Computed values

## CdS (P63mc), +1.2% shear strain between [11-20] and [1-100]
LDA results
harmonic mean of the directional hole effective masses: 0.270 m0
expt.: unstrained CdS (phase not stated): hole mass 0.8 m_e (weighted average)

## C1 N2 Nb3 (P-3m1, trigonal)
PBEsol results
unit-cell edge length a: 3.104 Å
c-axis length: 7.678 Å
mass per unit volume: 8.263 g/cm^3
mean nearest-neighbour (NN) spacing: 2.190 Å